Calculated properties

In the lab, CdS (P63mc) shows an ionisation energy of 7.21 eV.
Task: estimate the TASK result for a rhombohedral CdS(11-20) slab in #160 (4.1 Å thin film).
Answer: IP 6.34 eV

Task: estimate the Stillinger-Weber (force field) result for tetragonal Zn4CdSSe4 in #119.
Answer: elastic constant C44 35.43 GPa, VRH Poisson's ratio 0.301, polycrystalline P-wave velocity 4.571 km/s, polycrystalline transverse sound velocity 2.437 km/s and Debye temperature ΘD from the average sound velocity 284.4 K

Q: What does PBEsol+SOC give for a NaCl-type NpTe(1 1 0) slab (6.5 Å thin film)?
A: The surface energy is 1.05 J m⁻².

Task: estimate the r2SCAN+rVV10+SOC result for a 2D sheet of 14H-PbI2 (number of layers: 1).
Answer: cleaving energy 0.19 J m⁻²

Task: estimate the DFT-PBEsol result for hafnium substituting for manganese in cubic AlMn in #221 (substituted fraction x = 1/16).
Answer: ΔE_sub 0.84 eV

Q: What does DFT-HSE06 give for a neutral vacancy on the tellurium sublattice in tetragonal In2BaTe4 in #97 (28 atoms per supercell)?
A: The theoretical maximum gap around the Fermi energy is 1.429 eV and the theoretical energy separation between the highest filled and lowest empty states is 1.429 eV.

Q: What does PET-OMat-S (machine-learned potential) give for Co substituting for Pd (site 2 of 2) in HfFePd6 in P63/mmc (1 in 24)?
A: The ΔE_sub is 0.92 eV.

Q: What does HSE06+D3(BJ) give for a sheet of ZrTiSe2Te2 in Pm (1 layer)?
A: The E_vac − EF is 5.01 eV.

Task: estimate the SevenNet-l3i5 (machine-learned potential) result for monoclinic Al6Ni2Au3PtZr4Hf2 in #8.
Answer: Hill-averaged shear modulus GH 29.41 GPa, isotropic Young's modulus in the Voigt–Reuss–Hill (VRH) scheme 82.05 GPa, highest Γ-point phonon frequency of the simulation cell 299.7 cm-1, mixing energy relative to HfZr2Pt2NiAl3 and HfZr2Au2NiAl3 in the Amm2 structure 4.248 meV per atom, VRH Poisson's ratio 0.395 and polycrystalline P-wave velocity 4.277 km/s

Task: estimate the DFT-PBEsol result for a neutral vacancy on the selenium sublattice (site 2 of 2) in tetragonal Zn6S2Se3Te in #115 (24-site supercell, all Δμ = 0 relative to the elemental phases).
Answer: energy of formation 3.41 eV

Task: estimate the HISS result for a neutral palladium-on-silver antisite defect (next to 4 Ag and 8 Pd) in monoclinic SnAg5Pd6 in #10 (24 atoms per supercell).
Answer: DOS within ~0.4 eV of EF 0.215 states/eV per atom

Q: What does DFT-r2SCAN give for sulfur substituting for bromine (11-fold site) in hexagonal Hg2NBr in #194 (substituted fraction x = 1/8)?
A: The net magnetic moment of the simulation cell (spin only) is 1 μB and the max. atomic spin moment ms is 0.791 μB.